First-principles data

According to PET-MAD-S 1.6 (machine-learned potential), a B-for-Si substitution (BSi) in hexagonal MoSi₂ (substitution level 1/18) has a ΔE_sub of 1.1 eV.